Calculated properties

| Formula | Functional | Remark | Dissociation energy at 0 K [eV] |
|---|---|---|---|
| gas-phase fragmentation of the CrOBr₂⁻ anion to O⁻ and neutral CrBr₂ | ωB97M-V//ωB97X-D3(BJ) | not checked against measurements; unsure, as CCSD(T) disagrees | 6.05 |